DFT results

| crystal | symmetry | system | method | ΔH relative to the diamond-cubic phase [meV/atom] |
|---|---|---|---|---|
| 4H-Ge | P63/mmc | at 8 GPa | PBEsol | 10.08 |